Formula & Symmetry & System & Theory & Remark & Result & measured \\
\hline
B3P2As & Imm2 & - & rev-vdW-DF2 & doubtful & CBM effective mass 0.31 m_0 & - \\
Fe₂Si₂Zr & I4/mmm & - & PBEsol & - & mean atomic volume 13.4 A^3/atom & - \\
N₂NbZr & P4/mmm & - & PBE & - & electronic density of states near the Fermi level (within about 0.2 eV) 0.454 states/eV per atom; mean carrier speed at the Fermi energy 8.232 10⁵ m/s & - \\
WSe3 & P21/c & - & PBEsol & - & ρ_calc 7.750 g cm⁻³; mean nearest-neighbor separation 2.399 Å; lattice parameter a 6.270 Å; lattice constant b 6.191 Å; unit cell dimension c 9.342 Å; lattice parameter β (conventional cell) 96.10 degrees & - \\
ordered Ge₀.₁₈₇₅Si₀.₈₁₂₅ & Cm & under biaxial strain of -1.6% in the (001) plane & PBE & - & longest Ge–neighbour distance in the first coordination sphere 2.452 Å; perpendicular strain ε⊥ along the (001) normal 0.985 % & - \\
tetragonal barium titanate & P4mm & - & HSE06 & - & calculated direct band gap 3.693 eV & smallest direct gap 3.13 eV (tetragonal, single crystal, 298 K, from k^2 extrapolation, optical absorption edge) \\
Cs4TlNbBr12 & R-3m & - & SCAN & doubtful: it includes the strain energy of another functional's geometry & heat of formation -1.53 eV atom⁻¹ & - \\
Li₂NbOsSe₆ & R3 & - & SevenNet-0 (machine-learned potential) & - & lowest optical-branch frequency at the BZ center (negative for an imaginary mode) 36.78 1/cm & - \\